Compound, Case, Theory, Remark, Result
"fully dehydroxylated, siloxane-bridged α-quartz SiO2(0001) following uptake of 7.0 HCl/nm² on the clean surface", 1.44 nm² slab cell, r²SCAN+rVV10, "a rebuilt layer, which a real surface needn't reach; from a provisional projection", "initial-state average ICOHP of the back bonds to Si left unbroken, for surface O that gains 1 added H neighbours -9.01 eV; ⟨ICOHP⟩ of intact O–Si backbonds, after modification, surface O with 1 added H -9.19 eV"
clean (110) surface of tungsten, "reaction OctSH → C8H17S* + H* (by C-H scission; OctSH = 1-octanethiol), in-plane cell area 1.48 nm²", optB88-vdW//r²SCAN+rVV10, not checked against measurements, "reaction energy to the adsorbed products, relative to the separated reactants -2.41 eV"
amorphous phase of In-Ga-Zn-O with 1:3:2 cation stoichiometry, O atom (of those within 4 Å) whose 1s level changes most at an O vacancy (charge 0), LAK ΔSCF on r²SCAN geometries, not checked against measurements; a learned potential made the glass, "mean O 1s binding-energy shift of the 3 sites coordinated by 1 In and 2 Ga, referenced to the mean for O in the defect-free film 0.39 eV; O 1s XPS binding-energy shift from the element's average in the defect-free film (mean over the 3 sites with a bonding environment of 1 In, 2 Ga and 1 Zn) 0.49 eV"
the aqueous equilibrium [In(OH)3(H2O)3] ⇌ [In(OH)4]⁻ + 2 H2O + H⁺, -, PBE0-D3(BJ)/SMD//B3LYP-D4 with no outer waters and a literature proton hydration energy, the same calculation in ωB97M-V/SMD missed its lab check; the method's mean absolute error on like measurements is 4.1 log units, pK_a at 25 °C 7.0